First-principles data

- ordered WS0.5Te1.5 (Pm, monoclinic): r2SCAN+rVV10 (remark: doubtful: it includes the strain energy of another functional's geometry) energy of formation -0.25 eV per atom
- ordered TaSe1.25S0.75 (Cm, monoclinic): r2SCAN+D3(BJ) energy of formation -1.04 eV per atom
- Ge2 Mn6 P1 (P-62m, hexagonal): r2SCAN+rVV10 (remark: doubtful: it includes the strain energy of another functional's geometry) energy of formation -0.40 eV per atom
- β-Sn3N4: PBEsol+D3(BJ) energy of formation 0.05 eV per atom
- In3GaTeSe3 (Pm): DFT-LDA (remark: doubtful: it includes the strain energy of another functional's geometry) energy of formation -0.42 eV per atom
- Ca2 La1 Y1 (P4mm, tetragonal): GGA-PBEsol energy of formation 0.05 eV per atom
- Ta3Mo (Pmma): vdW-DF-cx (remark: doubtful: it includes the strain energy of another functional's geometry) energy of formation -0.10 eV per atom
- Ba1 Ca1 Pb1 Se4 Sr1 (P2/m, monoclinic): GGA-PBEsol energy of formation -1.65 eV per atom
- Rb4In4PoTe3 (Cm): PET-MAD-S 1.6 (machine-learned potential) energy of formation -0.83 eV per atom
- Ag1 Al15 Ni2 Ti3 (Cm, monoclinic): rev-vdW-DF2 (remark: doubtful: it includes the strain energy of another functional's geometry) energy of formation -0.16 eV per atom
- Fe1 Pt4 (I4/m, tetragonal): r2SCAN-L (remark: doubtful: it includes the strain energy of another functional's geometry) energy of formation -0.12 eV per atom
- Ba1 C1 I1 N1 O1 (Pnma, orthorhombic): WC (remark: doubtful: it includes the strain energy of another functional's geometry) energy of formation -1.43 eV per atom
- Ca1 Cl6 Mn1 (C2, monoclinic), freestanding sheet, 1 layer: r2SCAN+rVV10 energy of formation -1.74 eV per atom
- Co4 In1 S8 (F-43m, cubic): DFT-LDA (remark: doubtful: it includes the strain energy of another functional's geometry) energy of formation -0.59 eV per atom
- Cu1 Hf2 In1 (I4/mmm, tetragonal): r2SCAN meta-GGA energy of formation -0.20 eV per atom
- Ag3 F2 S1 (Immm, orthorhombic): GGA-PBEsol energy of formation -0.67 eV per atom